First-principles data

MACE-MPA-0+D3(BJ) (machine-learned potential) run on Al2ScYN4 [C2/m], -1.2% biaxial strain parallel to (010) finished: energy difference ΔE with respect to the unstrained lattice = 4.418 meV per atom, average of the two in-plane principal stresses (tension taken as positive) = -5.761 GPa
DFT-r2SCAN run on Rb2TeO2F4 [I4/m], under uniaxial strain of -2.4% in the [001] direction, other dimensions fixed finished: energy difference ΔE with respect to the unstrained lattice = 0.628 meV per atom, uniaxial stress (+ tensile, − compressive) = -0.424 GPa